First-principles data

An O atom (neighbours Ga at 1.82 Å (which has 3 O), Zn at 2.01 Å (4 O), In at 2.06 Å (6 O); 2.92 Å from the defect) at an O vacancy (charge +1; the missing O was bonded to 1 Ga and 2 Zn; nearest metals Ga at 1.8 Å, Zn at 2.0 Å, Zn at 2.2 Å, Zn at 3.0 Å and Ga at 3.6 Å) in InGaZnO4 (amorphous, low density, 5.24 g/cm³) was studied in LAK on r2SCAN geometries (remark: a learned potential made the glass; this form is never the stable one in HSE06), where its net s spin on the atom (in its PAW sphere) equals 0.007 electrons and its net p spin on the atom (in its PAW sphere) equals 0.098 electrons. Within rev-vdW-DF2, atomic Cl adsorbed on Si-terminated CoSi2(111) precovered with 2.7 Co per nm² (1.12 nm² cell) is found to have a net Bader charge on the adsorbate of -0.58 e, a work function change on adsorption of 0.28 eV and a highest harmonic wavenumber of the adsorbate of 254 cm-1. gaseous SiCpMe (name: (cyclopentadienyl)(methyl)silicon) was studied in binary-encounter-Bethe (BEB) theory on Hartree-Fock orbitals with an ωB97M-V threshold (remark: not checked against measurements), where its total electron-impact ionization cross section at 70 eV equals 17.7 Å², its total electron-impact ionization cross section at 100 eV equals 16.9 Å², its total electron-impact ionization cross section at 200 eV equals 13.0 Å², its total electron-impact ionization cross section at 500 eV equals 7.48 Å² and its total electron-impact ionization cross section at 1000 eV equals 4.50 Å². Within scalar-relativistic PBE0, the Ni + Pd system (two neutral atoms in free space) (lowest state found, impact parameter b = 0, vs. Ecm) (remark: not checked against measurements) is found to have a distance of closest approach (at 1000 eV) of 0.607 Å and a distance of closest approach (at 3000 eV) of 0.4353 Å. A P-for-Hf substitution in monoclinic HfO2 (P2_1/c, No. 14) (charge 0, spin 1/2, about C1 symmetry, nucleus: P with 3 O at 1.57 to 1.59 Å, part of the defect and with the most spin) was studied in PBEsol on HSE06 geometries (remark: this charge is never the stable one), where its net spin on the atom (in its Voronoi cell) equals 0.511 electrons. Within transition-state theory on optB88-vdW//r2SCAN+rVV10, MoO2Cl2 adsorbed on a full inhibitor layer of (dimethylamino)trimethylsilane (bound by SiMe3(NMe2) → SiC5H14N* + ½ H2; 2.0 per nm²) on bare molybdenum(110) (surface cell area 1.54 nm²) (remark: not checked against measurements; with estimated vibrations) is found to have a Arrhenius activation energy of molecular desorption (400 °C) of 1.61 eV, a log10 of the rate constant of molecular desorption in s⁻¹ (250 °C) of 2.6, a log10 of the rate constant of molecular desorption in s⁻¹ (400 °C) of 6.1 and a log10 of the rate constant of molecular desorption in s⁻¹ (550 °C) of 8.3. The reaction Si-C + H2 → Si-H + H-C of one molecule with one Si-C bond in amorphous SiCN:H with a hydrogen content of 39 at.% (simulation cell Si36N22C28H54) (product formed by breaking one 1.95 Å Si-C bond singled out for a low TS, attacked Si center bearing 2 N and 2 C, outgoing C attached to 1 H and 3 Si with its other bonds 85°, 108° and 122° from the one that breaks) was studied in r2SCAN+rVV10 (remark: the glass is a bond-switching model), where its Bader charge of the attacked Si equals 2.93 e, its Bader charge of the leaving C equals -1.40 e, its Bader charge of the molecule's attacking H equals -0.69 e and its Bader charge of the transferred H equals 0.05 e. SiH2Cl2 on an initially clean (100) surface of TiN (coverage 0.86 × 10¹⁴ cm⁻², molecular state) was studied in r2SCAN+rVV10 (remark: at best metastable, as a reacted form is lower in r2SCAN+rVV10), where its shortest bond from adsorbate Cl to surface Ti equals 2.64 Å, its shortest bond from adsorbate Si to surface N equals 1.73 Å, its largest change in Si-Cl bond length on adsorption equals 0.179 Å and its largest change in Si-H bond length on adsorption equals 0.064 Å. an As dangling bond (backed by two Ga and one Al) near the interface of Al2O3 on As-terminated GaAs(001) (1.0 Å into the GaAs from interface 2, the lower As-terminated (001) face of GaAs against Al2O3, total charge +1, reaction: among the atoms of As-H + H in a bond of the channel, a step that breaks As-Al and As-H and forms As-H and Ga-As) was studied in HISS (remark: one path at one site in one model; not checked against measurements), where its reaction energy (final less initial state) equals -1.06 eV. O solute occupying an interstitial site at a Σ75 (3 -4 0)/(2 -11 10) asymmetric boundary in bcc W, θ = 52.2° (117 sites prescreened with a machine-learned potential, this one at rank 106 from the most stable, 0.66 solute atoms per square nanometre) was studied in GGA-PBEsol (remark: not checked against measurements; it moved off that site as it relaxed), where its segregation energy from its most stable site in bulk W (negative if bound) equals -1.14 eV. Within harmonic transition-state theory on r2SCAN+rVV10//rev-vdW-DF2, dissociation of cyclo[CCH2CHCHCHCHCH2CH]* into cyclo[CCH2CHCHCHCHCHCH]* and H* on the Al-terminated (001) slab of θ-CuAl2 (remark: the same calculation in rev-vdW-DF2 missed its lab check on barriers) is found to have a log10 of the forward rate constant in s⁻¹ (200 °C) of 1.7, a log10 of the forward rate constant in s⁻¹ (300 °C) of 3.6, a log10 of the forward rate constant in s⁻¹ (400 °C) of 4.9 and a log10 of the backward rate constant in s⁻¹ (300 °C, per site at unit coverages) of 5.3. F-covered Al3Ti(110) surface with Al termination (atomic F adlayer) (supercell area of 1.4 nm²) was studied in RPBE//rev-vdW-DF2 (remark: not checked against measurements; the surface itself rearranges), where its mean formation energy per adsorbate (12.9 per nm², against F2(g)) equals -4.10 eV and its mean formation energy per adsorbate (17.1 per nm², against F2(g)) equals -4.00 eV.